Rb<sub>2</sub>CuAuF<sub>6</sub> in I4/mmm was studied in DFT-r2SCAN, where its electrons per atom (filled shells, F 2p) equals 5.7 and its band centre from the valence band top (filled shells, F 2p) equals -4.26 eV.
CrB-type NdPt was studied in DFT-r2SCAN, where its electrons per atom (filled shells, Nd 5d) equals 2.1, its band centre from the Fermi level (filled shells, Nd 5d) equals -2.69 eV, its electrons per atom (filled shells, Pt 5d) equals 9.0 and its band centre from the Fermi level (filled shells, Pt 5d) equals -3.31 eV.
TiFeRhAl in F-43m was studied in DFT-r2SCAN, where its electrons per atom (filled shells, Ti 3d) equals 2.8, its band centre from the valence band top (filled shells, Ti 3d) equals -2.56 eV, its electrons per atom (filled shells, Fe 3d) equals 7.0, its band centre from the valence band top (filled shells, Fe 3d) equals -1.50 eV, its electrons per atom (filled shells, Rh 4d) equals 8.3 and its band centre from the valence band top (filled shells, Rh 4d) equals -3.64 eV.
cesium difluorophosphate (CsPO<sub>2</sub>F<sub>2</sub>) in Pnma was studied in DFT-r2SCAN, where its electrons per atom (filled shells, F 2p) equals 5.5 and its band centre from the valence band top (filled shells, F 2p) equals -4.94 eV.
LaMgNiGa<sub>2</sub> in Imm2 was studied in DFT-r2SCAN, where its electrons per atom (filled shells, La 5d) equals 2.3, its band centre from the Fermi level (filled shells, La 5d) equals -2.08 eV, its electrons per atom (filled shells, La 4f) equals 0.2, its band centre from the Fermi level (filled shells, La 4f) equals -1.32 eV, its electrons per atom (filled shells, Ni 3d) equals 8.9 and its band centre from the Fermi level (filled shells, Ni 3d) equals -1.61 eV.
CsKNbSe<sub>2</sub>S in C2/m was studied in r²SCAN+rVV10, where its electrons per atom (filled shells, Cs 5p) equals 6.0, its band centre from the valence band top (filled shells, Cs 5p) equals -8.75 eV, its electrons per atom (filled shells, K 3p) equals 6.0, its band centre from the valence band top (filled shells, K 3p) equals -14.21 eV, its electrons per atom (filled shells, Nb 4d) equals 4.0 and its electrons per atom (filled shells, Se 4p) equals 4.8.
Within r²SCAN+rVV10, C<sub>32</sub>H<sub>22</sub>CuF<sub>2</sub>N<sub>6</sub>S<sub>4</sub> in C2/m is found to have an electrons per atom (filled shells, Cu 3d) of 9.5, a band centre from the valence band top (filled shells, Cu 3d) of -2.89 eV, an electrons per atom (filled shells, C 2p) of 2.5, a band centre from the valence band top (filled shells, C 2p) of -6.14 eV, an electrons per atom (filled shells, N 2p) of 3.2 and a band centre from the valence band top (filled shells, N 2p) of -5.16 eV.
Within DFT-r2SCAN, BaScPd<sub>2</sub>Ga<sub>2</sub> in P-3m1 is found to have an electrons per atom (filled shells, Ba 5p) of 6.0, a band centre from the Fermi level (filled shells, Ba 5p) of -13.77 eV, an electrons per atom (filled shells, Sc 3d) of 1.7, a band centre from the Fermi level (filled shells, Sc 3d) of -2.17 eV, an electrons per atom (filled shells, Pd 4d) of 9.3 and a band centre from the Fermi level (filled shells, Pd 4d) of -3.32 eV.
C<sub>7</sub>H<sub>11</sub>ClN<sub>2</sub>OS in C2 was studied in r²SCAN+rVV10, where its electrons per atom (filled shells, C 2p) equals 2.7, its band centre from the valence band top (filled shells, C 2p) equals -5.55 eV, its electrons per atom (filled shells, H 1s) equals 0.6, its band centre from the valence band top (filled shells, H 1s) equals -5.80 eV, its electrons per atom (filled shells, O 2p) equals 4.8 and its band centre from the valence band top (filled shells, O 2p) equals -3.53 eV.
Rh<sub>2</sub>VO<sub>6</sub> in P321 was studied in DFT-r2SCAN, where its electrons per atom (filled shells, Rh 4d) equals 7.1, its band centre from the Fermi level (filled shells, Rh 4d) equals -3.21 eV, its electrons per atom (filled shells, V 3d) equals 2.9, its band centre from the Fermi level (filled shells, V 3d) equals -4.47 eV, its electrons per atom (filled shells, O 2p) equals 4.8 and its band centre from the Fermi level (filled shells, O 2p) equals -4.43 eV.
TaRu<sub>5</sub> in Cmmm was studied in DFT-r2SCAN, where its electrons per atom (filled shells, Ta 5d) equals 3.7, its band centre from the Fermi level (filled shells, Ta 5d) equals -3.03 eV, its electrons per atom (filled shells, Ru 4d) equals 7.2 and its band centre from the Fermi level (filled shells, Ru 4d) equals -2.99 eV.
Within r²SCAN+U, PrMnGeO5 in P-1 is found to have an electrons per atom (filled shells, Pr 5d) of 1.1, a band centre from the valence band top (filled shells, Pr 5d) of -3.68 eV, an electrons per atom (filled shells, Mn 3d) of 4.9, a band centre from the valence band top (filled shells, Mn 3d) of -3.43 eV, an electrons per atom (filled shells, Ge 4s) of 0.5 and a band centre from the valence band top (filled shells, Ge 4s) of -7.86 eV.
NbMn2 in P63/mmc was studied in DFT-r2SCAN, where its electrons per atom (filled shells, Nb 4d) equals 4.4, its band centre from the Fermi level (filled shells, Nb 4d) equals -1.96 eV, its electrons per atom (filled shells, Mn 3d) equals 5.7 and its band centre from the Fermi level (filled shells, Mn 3d) equals -2.85 eV.
Within DFT-r2SCAN, CrTh3N6 in Cmc21 is found to have an electrons per atom (filled shells, Cr 3d) of 4.2, a band centre from the valence band top (filled shells, Cr 3d) of -3.50 eV, an electrons per atom (filled shells, Th 6d) of 1.7, a band centre from the valence band top (filled shells, Th 6d) of -2.64 eV, an electrons per atom (filled shells, Th 5f) of 0.7 and a band centre from the valence band top (filled shells, Th 5f) of -1.42 eV.
Hf4V2Ga3C3 in C2/c was studied in DFT-r2SCAN, where its electrons per atom (filled shells, Hf 5d) equals 3.0, its electrons per atom (filled shells, V 3d) equals 3.8, its band centre from the Fermi level (filled shells, V 3d) equals -2.29 eV, its electrons per atom (filled shells, Ga 4s) equals 1.1, its band centre from the Fermi level (filled shells, Ga 4s) equals -6.47 eV and its electrons per atom (filled shells, Ga 4p) equals 2.3.
KVOBr4 in C2 was studied in r²SCAN+rVV10, where its electrons per atom (filled shells, Br 4p) equals 5.4 and its band centre from the valence band top (filled shells, Br 4p) equals -1.54 eV.